Simulation summary

When C1 Si1 (space group P-6m2, #187) is calculated with GLLB-SC, the calculated energy band gap is 3.4 eV. Experiment gives C1 Si1 (4H, P63mc) a band gap of 3.26 eV (indirect).